DFT results

[optB86b-vdW on r²SCAN geometries] columbium carbide [No. 225], migration of the Ru interstitial (remark: not checked against measurements): Em (3D) = 1.02 eV, formation energy of the highest transition state for Ru migration, referenced to bulk Ru = 8.86 eV
[rev-vdW-DF2] loss of one Cl atom from adsorbed SiBr2Cl2 to the surface, forming SiBr2Cl* and Cl*, on Si-terminated TiSi2 (C54) (111): TS Si···Cl distance (bond cleavage) = 2.23 Å, ν_imag of the transition state (magnitude, slab frozen) = 70 cm-1, net charge on the adsorbate at the saddle point (Bader partitioning) = -0.36 e, E_ZPE(TS) − E_ZPE(IS) = -0.03 eV